Calculated properties

Q: What does r²SCAN+D3(BJ) give for AlSbO₄ (P2₁) (under 1.5 GPa pressure) (remark: doubtful: it includes the strain energy of another functional's geometry)?
A: The enthalpy relative to the P3121 structure is 72.39 meV/atom.